polar orthorhombic (Pca21) HfO2 with Ca on 3.12% of the cation sites and compensating vacancies on 1.56% of the O sites, clamped to the polar phase's (111) plane at +3% biaxial strain, in its own lowest orientation, one quasi-random Hf31CaO63 cell / GGA-PBEsol (remark: not checked against measurements) / computed band gap (counting any defect levels) 3.71 eV
tetragonal (P42/nmc) Hf0.5Zr0.5O2 with Ce on 3.12% of the cation sites, stress-free, one quasi-random Zr16Hf15CeO64 cell / HSE (remark: not checked against measurements) / computed band gap (counting any defect levels) 4.44 eV
polar orthorhombic (Pca21) ZrO2 with Gd on 6.25% of the cation sites, Ti on 3.12% of the cation sites and compensating vacancies on 1.56% of the O sites, stress-free, one quasi-random Zr29Gd2TiO63 cell, lowest unconstrained path found for polarization reversal in 32 formula units / HSE06 on r²SCAN+rVV10 geometries (remark: 4f levels left out) / computed band gap (at the transition state) 4.58 eV
wurtzite AlN with B on 8.33% of the cation sites and La on 8.33% of the cation sites, stress-free, one quasi-random Al40B4La4N48 cell / HSE (remark: this method missed its lab check) / computed band gap (counting any defect levels) 3.77 eV
wurtzite AlN with La on 8.33% of the cation sites, with the dopants filling whole columns along c, stress-free, Al44La4N48 cell / HSE (remark: this method missed its lab check) / computed band gap (counting any defect levels) 4.58 eV
polar o-HfO2 co-doped with cation-site Gd (3.12%) and anion-site F (1.56%), stress-free, one quasi-random Hf31GdO63F cell / HSE (remark: not checked against measurements; 4f levels left out) / computed band gap (counting any defect levels) 6.10 eV
planar-constrained hexagonal h-ZnO with 50% of the cations replaced by Mg, clamped to the wurtzite phase's (0001) plane at 0% biaxial strain, one quasi-random Zn24Mg24O48 cell / HSE06 on r²SCAN+rVV10 geometries (remark: this method missed its lab check) / computed band gap (counting any defect levels) 4.08 eV
Sn-doped monoclinic ZrO2 (P21/c) with 3.12% of cation sites substituted, stress-free, one quasi-random Zr31SnO64 cell / HSE06 on r²SCAN+rVV10 geometries (remark: not checked against measurements) / computed band gap (counting any defect levels) 5.11 eV
NaCl-type MgO with 6 Be substituted for Mg per 16 formula units, lowest arrangement found, stress-free, space group P1 / DD-PBE0 on r²SCAN+rVV10 geometries (remark: not checked against measurements; the rock-salt cell is probably only metastable; the rock-salt cell is far from its ideal form) / computed band gap 7.09 eV
rutile TiO2 codoped with 1 Er_Ti and 1 Ta_Ti per 8 f.u., lowest arrangement found, stress-free, space group Cm / DD-PBE0 on r²SCAN+rVV10 geometries (remark: not checked against measurements; 4f levels left out) / computed band gap 3.40 eV
layered hexagonal (held flat) Al0.67Sc0.33N with La on 16.7% of the cation sites, clamped to the wurtzite phase's (0001) plane at 0% biaxial strain, one quasi-random Al24Sc16La8N48 cell / r²SCAN+rVV10 (remark: the same calculation in HSE06 missed its lab check) / computed band gap (counting any defect levels) 1.57 eV
180° DW on (110) in o-ZrO2 (Pca21), with the tetragonal pattern kept and the polar layers in register / r²SCAN+rVV10 (remark: not checked against measurements) / computed band gap (of a single domain, on the supercell's k-mesh) 4.44 eV / computed band gap (with the walls, on the supercell's k-mesh) 4.45 eV / valence band edge relative to a single domain's 0.01 eV / conduction band edge relative to a single domain's 0.02 eV
Lu,Ta-codoped polar orthorhombic HfO2 (Pca2₁) with 3.12% Lu and 3.12% Ta on the cation sites, stress-free, one quasi-random Hf30LuTaO64 cell, uniform polarization reversal with the polar and spacer layers swapping roles / HSE06 on r²SCAN+rVV10 geometries (remark: another path to the same state is lower) / computed band gap (at the transition state) 5.85 eV
wurtzite Al0.75Sc0.25N with P on 8.33% of the anion sites, stress-free, one quasi-random Al36Sc12P4N44 cell / HSE06 on r²SCAN+rVV10 geometries (remark: this method missed its lab check) / computed band gap (counting any defect levels) 2.82 eV
antipolar orthorhombic (Pbca) ZrO2 co-doped with 12.5 cat.% Gd and 12.5 cat.% Nb, stress-free, one quasi-random Zr24Gd4Nb4O64 cell / HSE06 on r²SCAN+rVV10 geometries (remark: not checked against measurements; 4f levels left out) / computed band gap (counting any defect levels) 4.42 eV
180° DW on (100) in o-HfO2 (Pca21), with the tetragonal pattern kept and the polar layers shifted by half a cell, at -3% biaxial strain across the polar axis / HSE06 on r²SCAN+rVV10 geometries (remark: not checked against measurements) / computed band gap (of a single domain, on the supercell's k-mesh) 6.04 eV / computed band gap (with the walls, on the supercell's k-mesh) 5.99 eV / valence band edge relative to a single domain's 0.07 eV / conduction band edge relative to a single domain's 0.02 eV
polar orthorhombic HfO2 (No. 29) with Y on 6.25% of cation sites, filling adjacent cation planes perpendicular to the b axis one after another, and compensating vacancies on 1.56% of O sites, stress-free, Hf30Y2O63 cell / HSE06 on r²SCAN+rVV10 geometries (remark: not checked against measurements) / computed band gap (counting any defect levels) 5.00 eV
NaCl-type Al0.83Sc0.17N with Ga substituting 8.33% of the cations, stress-free, one quasi-random Al36Sc8Ga4N48 cell / HSE06 on r²SCAN+rVV10 geometries (remark: this method missed its lab check) / computed band gap (counting any defect levels) 3.55 eV
wurtzite AlN with 25% In on the cation sublattice, the In atoms occupying only every other basal plane, stress-free, Al36In12N48 cell / HSE (remark: this method missed its lab check) / computed band gap (counting any defect levels) 3.34 eV
aluminum and niobium co-doped HfO2, monoclinic P21/c polymorph, 6.25% and 6.25% of cation sites respectively, stress-free, one quasi-random Hf28Al2Nb2O64 cell / HSE (remark: not checked against measurements) / computed band gap (counting any defect levels) 4.70 eV
aluminum- and fluorine-doped tetragonal ZrO2 (space group P42/nmc) with Al on 3.12% of the cation sites and F on 1.56% of the anion sites, stress-free, one quasi-random Zr31AlO63F cell / HSE (remark: not checked against measurements) / computed band gap (counting any defect levels) 5.76 eV
ZrO2 in the polar orthorhombic Pca2_1 structure with Y replacing 6.25% and Ce replacing 3.12% of the cations, charge-balanced by vacancies on 1.56% of the O sites, stress-free, one quasi-random Zr29Y2CeO63 cell, lowest unconstrained path found for polarization reversal in 32 formula units / HSE06 on r²SCAN+rVV10 geometries / computed band gap (at the transition state) 3.66 eV
non-polar orthorhombic (Pbcn) HfO2 with N on 9.38% of the anion sites and compensating vacancies on 4.69% of the O sites, stress-free, Hf32O55N6 cell / HSE06 on r²SCAN+rVV10 geometries (remark: not checked against measurements) / computed band gap (counting any defect levels) 3.96 eV
polar orthorhombic (Pca21) ZrO2 with Mg on 3.12% of the cation sites and Ta on 6.25% of the cation sites, stress-free, one quasi-random Zr29Ta2MgO64 cell / HSE (remark: not checked against measurements) / computed band gap (counting any defect levels) 5.27 eV
P42/nmc-phase Hf0.5Zr0.5O2 whose cation sites are 6.25% Y and whose O sites are 1.56% vacant, the vacancies compensating the dopant, clamped to the polar phase's (111) plane at 0% biaxial strain, in its own lowest orientation, one quasi-random Hf15Zr15Y2O63 cell / HSE06 on r²SCAN+rVV10 geometries (remark: not checked against measurements) / computed band gap (counting any defect levels) 5.83 eV
wurtzite-structure AlN containing 8.33 at.% zinc and 8.33 at.% titanium relative to total cations, (0001) film at -2% biaxial strain, one quasi-random Al40Zn4Ti4N48 cell / HSE06 on r²SCAN+rVV10 geometries (remark: this method missed its lab check) / computed band gap (counting any defect levels) 3.02 eV
Hf0.5Zr0.5O2 in the polar orthorhombic Pca2_1 structure with Al replacing 6.25% and Ge replacing 3.12% of the cations, charge-balanced by vacancies on 1.56% of the O sites, stress-free, one quasi-random Zr15Hf14Al2GeO63 cell / HSE06 on r²SCAN+rVV10 geometries (remark: not checked against measurements) / computed band gap (counting any defect levels) 5.20 eV
Ce-alloyed polar Pca2₁ ZrO2 with Ce on 6.25% of cation sites, clamped to the polar phase's (111) plane at +3% biaxial strain, in its own lowest orientation, one quasi-random Zr30Ce2O64 cell / LDA (remark: not checked against measurements) / computed band gap (counting any defect levels) 2.08 eV
HfO2:Ba (3.12 cat%) in the monoclinic P21/c phase with compensating V_O on 1.56% of sites, clamped to the polar phase's (111) plane at -1% biaxial strain, in its own lowest orientation, one quasi-random Hf31BaO63 cell / LDA (remark: not checked against measurements) / computed band gap (counting any defect levels) 3.97 eV
a (001) superlattice of anatase TiO2 and SiO2, 1 and 1 cation planes in turn, stress-free, space group I-4m2 / r²SCAN+rVV10 (remark: not checked against measurements) / computed band gap 2.45 eV
P42/nmc-phase Hf0.5Zr0.5O2 with 6.25% Si cation substitution and uncompensated vacancies on 3.12% of the O sites, stress-free, one quasi-random Hf15Zr15Si2O62 cell / HSE06 on r²SCAN+rVV10 geometries (remark: not checked against measurements; the tetragonal cell is distorted, and is tetragonal only on average) / computed band gap (counting any defect levels) 1.79 eV
planar-constrained hexagonal h-GaN with 8.33% of the cations replaced by B, clamped to the wurtzite phase's (0001) plane at 0% biaxial strain, one quasi-random Ga44B4N48 cell / r²SCAN+rVV10 (remark: the same calculation in HSE06 missed its lab check) / computed band gap (counting any defect levels) 2.67 eV